According to r2SCAN, the Ir-Cd compound Ir5Cd in P4/mmm (on the lattice of Pt5Cd) (remark: without LO-TO splitting) has a maximum zone-center phonon frequency (no LO-TO splitting) of 184 cm⁻¹.